{"compound": "Al(NMe2)3 adsorbed on amorphous HfO2 with 6.7 OH per nm²", "system": "coverage 0.84 per nm², intact", "method": "r2SCAN+rVV10", "remark": "not checked against measurements; one small patch, and a learned potential made the glass; counts from the monomer, though the vapour can be largely dimers; at best metastable, as a reacted form is lower in r2SCAN+rVV10", "Ead (negative values indicate attraction to the surface) [eV]": -2.54}
{"compound": "atomic O adsorbed on fluorinated α-Al2O3(1-102), with 8.2 terminal F and 8.2 bridging F per nm²", "system": "coverage 0.82 per nm²", "method": "HSE06-D3//r2SCAN+rVV10", "remark": "not checked against measurements; the gap nearly closes, so it's sensitive to the cell and method; the surface is metastable, as it has a lower form; a bond of the surface opens", "Ead (negative values indicate attraction to the surface) [eV]": 0.01, "Ead referenced to 0.5 O2 [eV]": 2.72}
{"compound": "HCOOH on unpassivated, bare Rh(111)", "system": "coverage 1.01 per nm², intact", "method": "vdW-DF2", "remark": "the same calculation in r2SCAN+rVV10 missed its lab check; at best metastable, as a reacted form is lower in r2SCAN+rVV10", "Ead (negative values indicate attraction to the surface) [eV]": -0.52}
{"compound": "CH3 adspecies on the Al termination of RuAl(100)", "method": "r2SCAN+rVV10//rev-vdW-DF2", "remark": "the same calculation in rev-vdW-DF2 missed its lab check", "adsorption energy, with more negative values meaning stronger binding [eV]": -2.12, "formation energy referenced to gas-phase CH4 and H2 [eV]": 0.22}
{"compound": "HCN/β-Mo2N(001) (mixed Mo/N termination)", "method": "RPBE//rev-vdW-DF2", "remark": "the same calculation in rev-vdW-DF2 missed its lab check", "adsorption energy, with more negative values meaning stronger binding [eV]": -1.51, "ΔEf (vs. CH4(g), NH3(g), H2(g)) [eV]": 1.69}
{"compound": "SiF4 adsorbed on Si-terminated tetragonal MoSi2(112)", "method": "rev-vdW-DF2", "remark": "this method missed its lab check", "adsorption energy, with more negative values meaning stronger binding [eV]": -0.22, "ΔEf (vs. HF(g), SiH4(g), H2(g)) [eV]": -5.37}
{"compound": "MoO2I2 adsorbed on Mo(110)", "method": "RPBE//rev-vdW-DF2", "remark": "the same calculation in rev-vdW-DF2 missed its lab check", "adsorption energy, with more negative values meaning stronger binding [eV]": -4.01, "formation energy ΔEf with respect to solid molybdenum and gaseous HI, H2O and H2 [eV]": -4.84}
{"compound": "Zr(NMe2)4 adsorbed on α-cristobalite SiO2(101) with 4.9 single silanols per nm²", "system": "coverage 0.61 per nm², intact", "method": "rev-vdW-DF2//r2SCAN+rVV10", "remark": "the same calculation in r2SCAN+rVV10 missed its lab check; at best metastable, as a reacted form is lower in r2SCAN+rVV10", "Ead (negative values indicate attraction to the surface) [eV]": -1.09}
{"compound": "SiCl4 on GaN(0001) covered by Cl at three-quarters of a monolayer, counted per top Ga atom", "system": "coverage 0.95 per nm², intact", "method": "ωB97M-V//r2SCAN+rVV10", "remark": "not checked against measurements; the slab has an unscreened polarization field; a bond of the surface opens", "Ead (negative values indicate attraction to the surface) [eV]": -0.41}
{"compound": "Al(C2H5)F2 adsorbed on Al-terminated Al3Ti(110)", "method": "optB88-vdW//rev-vdW-DF2", "remark": "the same calculation in rev-vdW-DF2 missed its lab check", "adsorption energy, with more negative values meaning stronger binding [eV]": -1.95, "formation energy ΔEf with respect to solid aluminum and gaseous CH4, HF and H2 [eV]": -3.50}
{"compound": "MeNH2 adsorbed on bare C54-TiSi2(001)", "system": "coverage 0.64 per nm², intact", "method": "RPBE", "remark": "not checked against measurements; the thin slab distorts; the surface is metastable, as it has a lower form", "Ead (negative values indicate attraction to the surface) [eV]": -0.85}
{"compound": "SiH4 on an AlN(0001) slab with NH2 on three out of four top Al atoms and NH3 on the others", "system": "coverage 1.00 per nm², intact", "method": "r2SCAN+rVV10", "remark": "not checked against measurements; the slab has an unscreened polarization field", "Ead (negative values indicate attraction to the surface) [eV]": -0.23}
{"compound": "butanal adsorbed on bare Ru(0001)", "system": "coverage 0.99 per nm², intact", "method": "rev-vdW-DF2", "remark": "the same calculation in r2SCAN+rVV10 missed its lab check", "Ead (negative values indicate attraction to the surface) [eV]": -1.39}
{"compound": "C2H6 adsorbed on Si-terminated ZrSi2(021) (axes c < a < b)", "method": "r2SCAN+rVV10//rev-vdW-DF2", "remark": "the same calculation in rev-vdW-DF2 missed its lab check", "adsorption energy, with more negative values meaning stronger binding [eV]": -0.21, "formation energy referenced to gas-phase CH4 and H2 [eV]": 0.59}
{"compound": "N2O adsorbed on Si(100)-(2×1), with one OH and one H on each dimer, and every OH on the same side of the row", "system": "coverage 0.85 per nm², intact", "method": "RPBE-D3//r2SCAN+rVV10", "remark": "not checked against measurements; at best metastable, as a reacted form is lower in r2SCAN+rVV10", "Ead (negative values indicate attraction to the surface) [eV]": -0.21}
{"compound": "RuO4/β-Si3N4(0001) adsorption system with site densities of 6.0 per nm² for OH and 6.0 per nm² for NH", "system": "coverage 0.67 per nm², intact", "method": "RPA@PBEsol//r2SCAN+rVV10", "remark": "not checked against measurements; the surface is metastable, as it has a lower form", "Ead (negative values indicate attraction to the surface) [eV]": -0.32}